Simulation summary

Calculations on dicarbonyl(cyclopentadienyl)(ethyl)ruthenium adsorbed on a-Al₂O₃ with an OH site density of 7.2 sites/nm² (A = 1.11 nm² per cell) with transition-state theory on HSE06-D3(BJ)//r²SCAN+rVV10 (remark: not checked against measurements; includes a surface proton's move; one patch of a glass that a learned potential made; the slab has a lower form) yield a molecular desorption activation energy from the local Arrhenius slope at 250 °C of 0.92 eV, a log10 of the molecular desorption rate constant in s⁻¹ at 150 °C of 7.5, a log10 of the molecular desorption rate constant in s⁻¹ at 250 °C of 9.6, a log10 of the molecular desorption rate constant in s⁻¹ at 350 °C of 11.0 and a log10 of the molecular desorption rate constant in s⁻¹ at 450 °C of 12.0.
Calculations on (ethylcyclopentadienyl)(pyrrolyl)ruthenium adsorbed on methylated amorphous SiO2 (a model of SiOCH), with 2.8 Si-CH3 and 1.4 OH per nm² (1.45 nm² cell) with transition-state theory on ωB97M-V//r²SCAN+rVV10 (remark: not checked against measurements; one patch of a glass that a learned potential made; the slab may have a lower form) yield a molecular desorption activation energy from the local Arrhenius slope at 250 °C of 0.98 eV, a log10 of the molecular desorption rate constant in s⁻¹ at 150 °C of 6.7, a log10 of the molecular desorption rate constant in s⁻¹ at 250 °C of 8.9, a log10 of the molecular desorption rate constant in s⁻¹ at 350 °C of 10.4 and a log10 of the molecular desorption rate constant in s⁻¹ at 450 °C of 11.5.
Calculations on bis(ethylcyclopentadienyl)ruthenium adsorbed on amorphous InGaZnO4 with 6.9 OH per nm² (1.16 nm² cell) with transition-state theory on rev-vdW-DF2//r²SCAN+rVV10 (remark: not checked against measurements; crowded by its periodic images; one patch of a glass that a learned potential made; the slab has a lower form) yield a molecular desorption activation energy from the local Arrhenius slope at 250 °C of 0.96 eV, a log10 of the molecular desorption rate constant in s⁻¹ at 150 °C of 6.4, a log10 of the molecular desorption rate constant in s⁻¹ at 250 °C of 8.6, a log10 of the molecular desorption rate constant in s⁻¹ at 350 °C of 10.1 and a log10 of the molecular desorption rate constant in s⁻¹ at 450 °C of 11.2.
With transition-state theory on rev-vdW-DF2//r²SCAN+rVV10, we obtain for ethanol adsorbed on β-Si₃N₄(0001) with 6.0 OH/nm² and 6.0 NH/nm² (A = 1.50 nm² per cell) (remark: not checked against measurements; the slab has a lower form) a molecular desorption activation energy from the local Arrhenius slope at 250 °C of 0.62 eV, a log10 of the molecular desorption rate constant in s⁻¹ at 150 °C of 9.3, a log10 of the molecular desorption rate constant in s⁻¹ at 250 °C of 10.7, a log10 of the molecular desorption rate constant in s⁻¹ at 350 °C of 11.7 and a log10 of the molecular desorption rate constant in s⁻¹ at 450 °C of 12.3.
With transition-state theory on optB88-vdW//r²SCAN+rVV10, we obtain for tetrakis(dimethylamido)hafnium adsorbed on a full inhibitor layer of N,N-dimethylaniline (bound by PhNMe2 → C8H10N* + ½ H2; 2.0 per nm²) on clean W(110) surface (A = 1.48 nm² per cell) (remark: not checked against measurements; with estimated vibrations) a molecular desorption activation energy from the local Arrhenius slope at 250 °C of 0.94 eV, a log10 of the molecular desorption rate constant in s⁻¹ at 150 °C of 7.9, a log10 of the molecular desorption rate constant in s⁻¹ at 250 °C of 10.1 and a log10 of the molecular desorption rate constant in s⁻¹ at 350 °C of 11.5.
Calculations on butanal adsorbed on clean Ru(0001) surface (A = 1.01 nm² per cell) with transition-state theory on r²SCAN+rVV10 yield a molecular desorption activation energy from the local Arrhenius slope at 250 °C of 1.67 eV, a lg(A/s⁻¹) for desorption of the undissociated molecule, T = 250 °C of 18.3, a log10 of the molecular desorption rate constant in s⁻¹ at 150 °C of -1.5, a log10 of the molecular desorption rate constant in s⁻¹ at 250 °C of 2.3, a log10 of the molecular desorption rate constant in s⁻¹ at 350 °C of 4.8 and a log10 of the molecular desorption rate constant in s⁻¹ at 450 °C of 6.7.
Calculations on tetrakis(tert-butoxo)hafnium adsorbed on a full inhibitor layer of butylphosphonic acid (bound by BuPO3H2 + OH* → PC4H10O3* + H2O; 3.3 per nm²), less one molecule per cell, on a-HfO₂ with an OH site density of 6.7 sites/nm² (A = 1.19 nm² per cell) with transition-state theory on HSE06-D3(BJ)//r²SCAN+rVV10 (remark: not checked against measurements; crowded by its periodic images; one patch of a glass that a learned potential made; with estimated vibrations) yield a molecular desorption activation energy from the local Arrhenius slope at 250 °C of 1.21 eV, a log10 of the molecular desorption rate constant in s⁻¹ at 150 °C of 6.4, a log10 of the molecular desorption rate constant in s⁻¹ at 250 °C of 9.2 and a log10 of the molecular desorption rate constant in s⁻¹ at 350 °C of 11.0.
Calculations on WF6 adsorbed on bare TiN(100) surface (A = 1.16 nm² per cell) with transition-state theory on optB88-vdW//r²SCAN+rVV10 (remark: not checked against measurements) yield a molecular desorption activation energy from the local Arrhenius slope at 250 °C of 3.09 eV, a log10 of the molecular desorption rate constant in s⁻¹ at 150 °C of -18.8, a log10 of the molecular desorption rate constant in s⁻¹ at 250 °C of -11.7, a log10 of the molecular desorption rate constant in s⁻¹ at 350 °C of -7.0 and a log10 of the molecular desorption rate constant in s⁻¹ at 450 °C of -3.5.
Calculations on MoCl5 adsorbed on a full inhibitor layer of aniline (bound by aniline → C6H6N* + ½ H2; 2.6 per nm²) on clean Mo(110) surface (A = 1.54 nm² per cell) with transition-state theory on rev-vdW-DF2//r²SCAN+rVV10 (remark: not checked against measurements; each molecule is taken to wait as the bound ion; the adsorbed precursor is ionized, so this holds only at about one per cell; with estimated vibrations) yield a molecular desorption activation energy from the local Arrhenius slope at 400 °C of 1.70 eV, a log10 of the molecular desorption rate constant in s⁻¹ at 250 °C of 0.5, a log10 of the molecular desorption rate constant in s⁻¹ at 400 °C of 4.1 and a log10 of the molecular desorption rate constant in s⁻¹ at 550 °C of 6.4.
With transition-state theory on rev-vdW-DF2//r²SCAN+rVV10, we obtain for H2O adsorbed on a full inhibitor layer of bis(dimethylamino)dimethylsilane (bound by SiMe2(NMe2)2 + H* → SiC4H12N* + C2H7N; 2.0 per nm²) on a-TiO₂ with an OH site density of 4.1 sites/nm² (A = 1.46 nm² per cell) (remark: r2SCAN+rVV10 missed its lab check on layers' densities and losses; one patch of a glass that a learned potential made) a molecular desorption activation energy from the local Arrhenius slope at 250 °C of 0.51 eV, a log10 of the molecular desorption rate constant in s⁻¹ at 150 °C of 10.7, a log10 of the molecular desorption rate constant in s⁻¹ at 250 °C of 11.8, a log10 of the molecular desorption rate constant in s⁻¹ at 350 °C of 12.6 and a log10 of the molecular desorption rate constant in s⁻¹ at 450 °C of 13.2.
With transition-state theory on HSE06-D3(BJ)//r²SCAN+rVV10, we obtain for HfCl4 adsorbed on a full inhibitor layer of acetic acid (bound by AcOH + OH* → C2H3O2* + H2O; 4.1 per nm²) on amorphous MoO₃ with 4.1 × 10¹⁴ OH/cm² (model of Mo native oxide) (A = 1.46 nm² per cell) (remark: not checked against measurements; a structure isn't fully relaxed; one patch of a glass that a learned potential made; the reference layer relaxed to a lower form; with estimated vibrations) a molecular desorption activation energy from the local Arrhenius slope at 250 °C of 1.04 eV, a log10 of the molecular desorption rate constant in s⁻¹ at 150 °C of 5.4, a log10 of the molecular desorption rate constant in s⁻¹ at 250 °C of 7.8 and a log10 of the molecular desorption rate constant in s⁻¹ at 350 °C of 9.4.
With transition-state theory on r²SCAN+rVV10, we obtain for dicarbonyl(cyclopentadienyl)(ethyl)ruthenium adsorbed on clean Cu(111) surface (A = 0.88 nm² per cell) a molecular desorption activation energy from the local Arrhenius slope at 250 °C of 0.79 eV, a lg(A/s⁻¹) for desorption of the undissociated molecule, T = 250 °C of 17.3, a log10 of the molecular desorption rate constant in s⁻¹ at 150 °C of 7.8, a log10 of the molecular desorption rate constant in s⁻¹ at 250 °C of 9.7, a log10 of the molecular desorption rate constant in s⁻¹ at 350 °C of 10.9 and a log10 of the molecular desorption rate constant in s⁻¹ at 450 °C of 11.7.
Calculations on MoCl5 adsorbed on Cu₂O(100) slab with 5.6 bridge-bonded OH per nm² (native Cu oxide model) (A = 1.43 nm² per cell) with transition-state theory on rev-vdW-DF2//r²SCAN+rVV10 (remark: not checked against measurements; an electron probably moves on adsorption; includes a rearrangement of the surface) yield a molecular desorption activation energy from the local Arrhenius slope at 250 °C of 1.76 eV, a log10 of the molecular desorption rate constant in s⁻¹ at 150 °C of -3.4, a log10 of the molecular desorption rate constant in s⁻¹ at 250 °C of 0.6, a log10 of the molecular desorption rate constant in s⁻¹ at 350 °C of 3.3 and a log10 of the molecular desorption rate constant in s⁻¹ at 450 °C of 5.2.
With transition-state theory on r²SCAN+rVV10, we obtain for HfCl4 adsorbed on a full inhibitor layer of butylphosphonic acid (bound by BuPO3H2 → PC4H10O3* + H*; 3.8 per nm²) on bare C54-TiSi2(001) (1.57 nm² cell) (remark: not checked against measurements; the slab has a lower form; with estimated vibrations) a molecular desorption activation energy from the local Arrhenius slope at 250 °C of 1.24 eV, a lg(A/s⁻¹) for desorption of the undissociated molecule, T = 250 °C of 17.6, a log10 of the molecular desorption rate constant in s⁻¹ at 150 °C of 2.8, a log10 of the molecular desorption rate constant in s⁻¹ at 250 °C of 5.7 and a log10 of the molecular desorption rate constant in s⁻¹ at 350 °C of 7.6.
Calculations on butylphosphonic acid adsorbed on a-Ta₂O₅ with an OH site density of 4.7 sites/nm² (A = 1.27 nm² per cell) with transition-state theory on r²SCAN+rVV10 (remark: not checked against measurements; one patch of a glass that a learned potential made; the slab has a lower form) yield a molecular desorption activation energy from the local Arrhenius slope at 250 °C of 2.22 eV, a lg(A/s⁻¹) for desorption of the undissociated molecule, T = 250 °C of 21.0, a log10 of the molecular desorption rate constant in s⁻¹ at 150 °C of -5.4, a log10 of the molecular desorption rate constant in s⁻¹ at 250 °C of -0.3, a log10 of the molecular desorption rate constant in s⁻¹ at 350 °C of 3.1 and a log10 of the molecular desorption rate constant in s⁻¹ at 450 °C of 5.6.